First-principles data

Q: What does RPBE give for interstitial N at the coincidence interface of Si-terminated CoSi2(111) with bcc Ta(110) (one solute atom per 1.22 nm², matched at 5:8 surface cells, rotated by 24.7°, Ta strained by 0.5% and -1.5%) (remark: not checked against measurements; an idealized interface, with no sites tried inside the Ta)?
A: The segregation energy from an interstitial site in bulk CoSi2 (negative if bound) (most stable site) is -3.52 eV.

Q: What does RPBE give for interstitial F at the Σ3 (112)[1-10] symmetric tilt grain boundary in fluorite CoSi2 (one solute atom per 1.04 nm²) (remark: not checked against measurements)?
A: The segregation energy from an interstitial site in bulk CoSi2 (negative if bound) (most stable site) is -2.40 eV.

Q: What does r2SCAN give for interstitial O at the coincidence interface of Si-terminated CoSi2(111) with β-Si3N4(0001) (most stable interstitial site, one solute atom per 0.49 nm², matched at 4:1 surface cells, rotated by 0°, Si3N4 strained by -1.2% and -1.2%) (remark: not checked against measurements; an idealized interface, with no sites tried inside the Si3N4)?
A: The segregation energy from an interstitial site in bulk CoSi2 (negative if bound) is -2.36 eV.

Q: What does r2SCAN give for interstitial B at the coincidence interface of Si-terminated CoSi2(111) with Si-terminated 3C-SiC(111) (most stable interstitial site, one solute atom per 1.10 nm², matched at 9:13 surface cells, rotated by 13.9°, SiC strained by 1.5% and 1.5%) (remark: not checked against measurements; an idealized interface, with no sites tried inside the SiC)?
A: The segregation energy from an interstitial site in bulk CoSi2 (negative if bound) is -3.03 eV.

Q: What does r2SCAN give for interstitial B at the coincidence interface of Si-terminated CoSi2(111) with Ti(0001) (most stable interstitial site, one solute atom per 0.86 nm², matched at 7:12 surface cells, rotated by 10.9°, Ti strained by -2.2% and -2.2%) (remark: not checked against measurements; an idealized interface, with no sites tried inside the Ti; the partner has distorted; the host has moments that may be an artifact; the interface was relaxed in a higher electronic state)?
A: The segregation energy from an interstitial site in bulk CoSi2 (negative if bound) is -3.50 eV.

Task: estimate the PBEsol result for interstitial F at the Si-terminated CoSi₂(111)/N-terminated WC-type TaN(0001) coincidence interface (one solute atom per 0.86 nm², matched at 7:12 surface cells, rotated by 10.9°, TaN strained by -2.2% and -2.2%) (remark: not checked against measurements; an idealized interface, with no sites tried inside the TaN; a lower structure may exist; the clean interface may be only metastable).
Answer: segregation energy from an interstitial site in bulk CoSi2 (negative if bound) (most stable site) -2.90 eV

Task: estimate the r2SCAN result for interstitial H at the coincidence interface of Si-terminated CoSi2(111) with N-terminated wurtzite AlN(000-1) (most stable interstitial site, one solute atom per 1.10 nm², matched at 9:13 surface cells, rotated by 13.9°, AlN strained by 0.7% and 0.7%) (remark: not checked against measurements; an idealized interface, with no sites tried inside the AlN).
Answer: segregation energy from an interstitial site in bulk CoSi2 (negative if bound) -1.24 eV

Task: estimate the rev-vdW-DF2 result for interstitial N at the coincidence interface of Si-terminated CoSi2(111) with two sheets of graphene (one solute atom per 1.10 nm², matched at 3:7 surface cells, rotated by 10.9°, graphene strained by 0.1% and 0.1%) (remark: not checked against measurements; an idealized interface, with no sites tried inside the graphene).
Answer: segregation energy from an interstitial site in bulk CoSi2 (negative if bound) (most stable site) -0.96 eV